Calculated properties

Within PW91, a sheet of TiVO4 (+1.5% uniaxial strain in its plane, at right angles to a shortest lattice vector) is found to have a net spin moment of 0.2 μB/atom.
CoGeO₄Zn (#62) was studied in r2SCAN, where its net spin moment equals 0.0 μB/atom.